[r2SCAN+rVV10] amorphous yttrium zirconium hafnium oxide (Zr/(Y+Zr+Hf) = 0.3, Hf/(Y+Zr+Hf) = 0.21) (remark: a learned potential made the glass): density = 6.15 g/cm³
[r2SCAN with HSE06's shift] amorphous Al41B37Mg22 oxide (remark: a learned potential made the glass): calculated Tauc gap = 6.208 eV, refractive index at 633 nm = 1.604